Calculated properties

According to r2SCAN on r2SCAN+rVV10 geometries, a surface Co atom (bonded to 9 Co, and to Ga of the adsorbate; level with the adsorbate-free surface's top heavy atom; one of 3 alike) beside the adsorbed product of the step GaMe3 → GaMe2* + Me* on clean Co(0001) surface (surface coverage 1.19 nm⁻²) (remark: the product may have lower forms) has a Bader charge of Co (ground state) of -0.07 e, a Bader charge of Co (with the core hole, counting its charge) of -0.15 e, a local spin moment of Co (ground state) of 1.75 μB and a local spin moment of Co (with the core hole) of 0.44 μB.